Calculated properties

SrZn2P2(0001) [P-3m1] with a barium telluride (100) [Fm-3m] overlayer by r2SCAN+rVV10 with HSE06 band edges -> VBO (BaTe − SrZn2P2) -0.522 eV, CBO (BaTe − SrZn2P2) 0.0761 eV
copper indium diselenide (101) [I-42d] with a germanium dioxide (100) [P4_2/mnm] overlayer, coincidence cell 2 by r2SCAN+rVV10 with HSE06 band edges -> VBO (GeO2 − CuInSe2) -3.19 eV, CBO (GeO2 − CuInSe2) -0.182 eV
ScAlN2(010) [Pmc2_1] [wurtzite (10-10)] with an indium phosphide (110) [F-43m] overlayer by r2SCAN+rVV10 with HSE06 band edges -> VBO (InP − ScAlN2) 1.17 eV, CBO (InP − ScAlN2) -1.66 eV
molybdenum ditelluride (0001) [P6_3/mmc] with a hafnium disulfide (0001) [P-3m1] overlayer by r2SCAN+rVV10 with HSE06 band edges -> VBO (HfS2 − MoTe2) -1.05 eV, CBO (HfS2 − MoTe2) -0.410 eV
silica(001) [P4_12_12] with a strontium fluoride (111) [Fm-3m] overlayer by r2SCAN+rVV10 with HSE06 band edges -> VBO (SrF2 − SiO2) -0.647 eV, CBO (SrF2 − SiO2) 0.869 eV
RbLaSe2(10-14) [R-3m] with a rubidium bromide (110) [Fm-3m] overlayer by r2SCAN+rVV10 with HSE06 band edges -> VBO (RbBr − RbLaSe2) -1.68 eV, CBO (RbBr − RbLaSe2) 0.811 eV
calcium telluride (100) [Fm-3m] with a silica(001) [P4_12_12] overlayer by r2SCAN+rVV10 with HSE06 band edges -> VBO (SiO2 − CaTe) -4.50 eV, CBO (SiO2 − CaTe) 1.03 eV
tellurium dioxide (110) [P4_12_12] with a silica(110) [I-42d] overlayer, coincidence cell 3 by r2SCAN+rVV10 with HSE06 band edges -> VBO (SiO2 − TeO2) -2.57 eV, CBO (SiO2 − TeO2) 1.13 eV
P42/mnm SnO2(100) on Pm-3m CsPbF3(100) by r2SCAN+rVV10 with HSE06 band edges -> VBO (SnO2 − CsPbF3) -2.61 eV, CBO (SnO2 − CsPbF3) -2.52 eV
barium titanate (100) [P4mm] with a Bi2Al4O9(001) [Pbam] overlayer, coincidence cell 4 by r2SCAN+rVV10 with HSE06 band edges -> VBO (Bi2Al4O9 − BaTiO3) 0.333 eV, CBO (Bi2Al4O9 − BaTiO3) 0.908 eV
lead selenide (100) [Fm-3m] with a potassium fluoride (100) [Fm-3m] overlayer by r2SCAN+rVV10 with HSE06 band edges -> VBO (KF − PbSe) -4.51 eV, CBO (KF − PbSe) 3.58 eV
rubidium pentasulfide (001) [P2_12_12_1] with an InGaO3(10-12) [P6_3/mmc] overlayer by r2SCAN+rVV10 with HSE06 band edges -> VBO (InGaO3 − Rb2S5) -1.64 eV, CBO (InGaO3 − Rb2S5) -1.10 eV